Calculated properties

[transition-state theory on r²SCAN+rVV10 (no better than guessing on published processes)] clean Ru(0001) vs. amorphous HfO2 with 6.7 OH/nm², initial uptake of tetrakis(dimethylamido)hafnium after the inhibitor trimethylamine (100 Pa; a full layer wherever it stays), precursor at 10 Pa (remark: this method missed its lab check on sticking probabilities; first steps on ideal surfaces, not a film's selectivity; one patch of a glass that a learned potential made; this approach missed its lab check on selectivity; uptake on Ru(0001) may be too high): base-10 logarithm of the uptake rate on Ru(0001) relative to HfO2 at 150 °C = -15.0, base-10 logarithm of the uptake rate on Ru(0001) relative to HfO2 at 250 °C = -14.1, base-10 logarithm of the uptake rate on Ru(0001) relative to HfO2 at 350 °C = -13.5